Calculated properties

NiSi(010) surface step CH2NH2(ad) → CH2NH(ad) + H(ad) (Ni/Si-terminated, cell edges b < a < c) by rev-vdW-DF2 (remark: not checked against measurements) => reaction energy (each species adsorbed separately) -0.18 eV